Calculated properties

B2NP (space group #156), ε_biax = +2% in the (10-10) plane
functional: r²SCAN
lowest optical phonon at the zone centre (negative if imaginary): 292.4 cm⁻¹